Simulation summary

Compound	Symmetry	System	Functional	Remark	E_surf [J m⁻²]
ScVO3	R-3	(10-11) surface plane, 8.5 Å thick film	DFT (LDA)	doubtful: it includes the strain energy of another functional's geometry	2.05
CoCu2Al3	P3m1	(11-20) surface, 4.1 Å film	EAM (force field)	-	1.51
V2MnPd6	C2/m	(001) surface plane, 7.7 Å thick film	DFT-PBEsol	doubtful	2.09
Mg4MnSTe4	I-4	(100) surface, 19.7 Å film	DFT-PBEsol	-	0.61
MgCdZnTe3	Cm	(010) surface plane, 6.7 Å thick film	DFT-HSE06	-	0.30
TiPd2Zn3	P4mm	(110) surface plane, 9.0 Å thick film	DFT-r2SCAN	-	1.25
RuCo2Ni2Al5	Amm2	(010) surface, 6.0 Å film	DFT-PBEsol	-	2.24
Fe2Pd8Al	C2/m	(001) surface, 5.8 Å film	DFT-r2SCAN	-	1.82